Simulation summary

DD-PBE0 on HSE06 geometries gives zinc replacing gallium (ZnGa) in gallium(III) nitride (charge 0, spin 1/2, about Cs symmetry, nucleus: Ga with 4 N at 1.93 to 1.96 Å, 5.0 Å from the atom with the most spin, mean of 2 alike) a ⁶⁹Ga nuclear quadrupole coupling eQV_zz/h of -4.46 MHz and a local spin population from Voronoi analysis of 0.002 electrons.
PBEsol on HSE06 geometries predicts that magnesium replacing gallium (MgGa) in beta-gallium(III) oxide (C2/m) (charge 0, spin 1/2, on the Ga site with 6 O at a mean 2.00 Å, about C1 symmetry, nucleus: Ga with 6 O at 1.93 to 2.09 Å, 2.09 Å from the atom with the most spin) has a ⁶⁹Ga nuclear quadrupole coupling eQV_zz/h of 13.8 MHz and a local spin population from Voronoi analysis of -0.005 electrons.
PBEsol on HSE06 geometries predicts that a complex of fluorine replacing oxygen and an interstitial fluorine atom (F<sub>O</sub>–F<sub>i</sub>) in IGZO (P2/m) (Ga and Zn ordered in rows, charge +1, spin 1/2, on the O site with 2 Ga and 2 Zn at a mean 1.99 Å, about C1 symmetry, nucleus: Ga with 4 O at 1.81 to 1.86 Å, 1.81 Å from the atom with the most spin) has a ⁶⁹Ga nuclear quadrupole coupling eQV_zz/h of 9.05 MHz and a local spin population from Voronoi analysis of -0.005 electrons.